Crystal; Case; Method; Remark; Result
glassy InGaZnO4; "O atom (neighbours Zn at 1.88 Å (which has 3 O), Zn at 1.98 Å (4 O), Zn at 2.05 Å (4 O), Zn at 2.12 Å (4 O); 2.34 Å from the defect) at an O vacancy (charge +2; the missing O was bonded to 2 In and 2 Zn; nearest metals Zn at 2.2 Å, In at 2.3 Å, In at 2.4 Å, Zn at 2.5 Å and Zn at 3.4 Å)"; LAK on r2SCAN geometries; "such values missed their lab check; a learned potential made the glass"; "quadrupole coupling C_Q of ¹⁷O 1.84 MHz; field-gradient asymmetry η 0.61"
amorphous In-Ga-Zn oxide (In:Ga:Zn = 1:3:6); O atom (bonded to 2 In, 1 Ga and 1 Zn at 1.85 to 2.32 Å), defect-free, quenched sample 1; DFT-r2SCAN; "such values missed their lab check; a learned potential made the glass"; "quadrupole coupling C_Q of ¹⁷O 2.24 MHz; field-gradient asymmetry η 0.89"
In-Ga-Zn oxide (amorphous, 3:1:2 metal atomic ratio); "O atom (neighbours Ga at 1.87 Å (which has 5 O), Zn at 1.97 Å (4 O), In at 2.07 Å (6 O), Zn at 2.32 Å (4 O); 3.83 Å from the defect) at interstitial H (charge -1; as H on metal; nearest metals Zn at 1.7 Å, Zn at 1.7 Å, In at 3.0 Å, In at 3.2 Å and Ga at 3.3 Å)"; LAK on r2SCAN geometries; "such values missed their lab check; a learned potential made the glass; the structure isn't a minimum in HSE06; usually not the lowest form at this charge; includes a lasting rearrangement of the glass"; "quadrupole coupling C_Q of ¹⁷O -2.93 MHz; field-gradient asymmetry η 0.55"
In-Ga-Zn oxide (amorphous, 4:1:1 metal atomic ratio); "O atom (bonded to 4 In; 2.84 Å from the defect) at interstitial H (charge -1; as H on metal; nearest metals In at 1.9 Å, In at 2.1 Å, In at 2.9 Å, In at 3.0 Å and Zn at 3.4 Å)"; LAK on r2SCAN geometries; "such values missed their lab check; a learned potential made the glass; usually not the lowest form at this charge"; quadrupole coupling C_Q of ¹⁷O -0.82 MHz